Crystal, System, Functional, Remark, "Zn 2p3/2 core-level binding energy (CLBE, from the surface's pre-adsorption vacuum level, aligned to one measured peak) [eV]"
bare wurtzite ZnO(10-10), "surface Zn atom (bonded to 3 O, and to O of the adsorbate; 0.1 Å above the adsorbate-free surface's top heavy atom) beside reacted acetic acid (split into C2H3O2 (on Zn) and H (on O)), coverage 0.75 per nm²", HSE06 ΔSCF on r2SCAN+rVV10 geometries, "its calibration, in a metal, may not carry over; other products may be lower", 1026.14